Calculated properties

Formula, Space group, System, Theory, Remark, Distance from Br to Si (the 4 nearest Si) [Å], Stretching force constant between Br and Si (the 4 nearest Si) [eV/Å²]
diamond cubic Si, Fd-3m, "Br on Si's site, charge +1", HSE, "rough, as its electronic state depends on the k-points", 2.70, -0.1